{"compound": "AgZn2InTe4", "space_group": "I-42m", "system": "neutral point defect Va_Zn", "method": "r2SCAN meta-GGA", "total magnetic moment change ΔM upon vacancy formation [μ_B]": 0.00}
{"compound": "Nd11Ir4In9", "space_group": "Cmmm", "system": "neutral point defect Va_Nd", "method": "r2SCAN meta-GGA", "remark": "4f moments left out", "total magnetic moment change ΔM upon vacancy formation [μ_B]": 0.00}
{"compound": "Ba2InI", "space_group": "Cmcm", "system": "neutral point defect Va_I", "method": "r2SCAN+rVV10", "total magnetic moment change ΔM upon vacancy formation [μ_B]": 0.00}
{"compound": "Sr4Zr3O10", "space_group": "Pbca", "system": "neutral point defect Va_Zr", "method": "r2SCAN meta-GGA", "total magnetic moment change ΔM upon vacancy formation [μ_B]": 0.00}